Task: estimate the r²SCAN result for WRe3Be8 intermetallic (P3m1, no. 156).
Answer: real part of the dielectric function at 633 nm 2.2 and ε2 at 633 nm 24